DFT results

## CCoLa [#131]
linear response in PBEsol results
electron-phonon coupling strength: 0.30

## Fe2GeLaRh2Si3Y [#99]
linear response in PBEsol results
electron-phonon coupling strength: 0.21